Computed values

| crystal | symmetry | case | method | result |
|---|---|---|---|---|
| monoclinic ordered Ga₀.₁₂₅Al₀.₈₇₅N | Cm, monoclinic | point defect Ptᵢ, chemically ordered alloy | r2SCAN | minimum Pt–N interatomic distance in charge state -2 2.02 Å |
| anosovite-type Ta₃N₅ | - | point defect Ptᵢ | DD-RSH-CAM | minimum Pt–N interatomic distance in charge state +4 2.06 Å; minimum Pt–N interatomic distance in charge state +2 2.11 Å; minimum Pt–N interatomic distance in charge state 0 2.09 Å |
| monoclinic ordered In₀.₁₂₅Al₀.₈₇₅N | Cm, monoclinic | point defect Pt_In, chemically ordered alloy | HSE06 | minimum Pt–N interatomic distance in charge state +2 1.96 Å; Pt off-site displacement, q = +2 0.14 Å; minimum Pt–N interatomic distance in charge state +1 1.99 Å; Pt off-site displacement, q = +1 0.06 Å; minimum Pt–N interatomic distance in charge state 0 2.06 Å; Pt off-site displacement, q = 0 0.06 Å |